DFT results

According to GGA-PBE, Ag5CuSn2 (space group Pmm2) has a density of states within about 0.2 eV of the Fermi level of 0.281 states/eV per atom.

According to PET-OMat-S (machine-learned potential), LiAg3Cl4 (space group P-43m) has a longitudinal speed of sound in a polycrystal of 2.974 km/s, a transverse speed of sound in a polycrystal of 1.099 km/s and an elastic Debye temperature of 125.6 K.